| formula | space group | theory | N_v at room temperature [cm⁻³] | splitting between the top valence band and the next same-spin band [eV] | depth of the opposite-spin valence-band top below the VBM [eV] |
|---|---|---|---|---|---|
| V2YbK2RbO8 | P-3m1 | r²SCAN | 1.3e+21 | 0.00 | 0.39 |
| ReTl3ClF6 | P4/mbm | r²SCAN | 2.1e+21 | 0.00 | 1.22 |
| Cu2Ca3Si4O14 | C2/c | r²SCAN | 6.2e+20 | 0.00 | 0.06 |
| LiV(HPO4)(PO4) | P21 | r2SCAN+U | 3.3e+20 | 0.00 | 0.94 |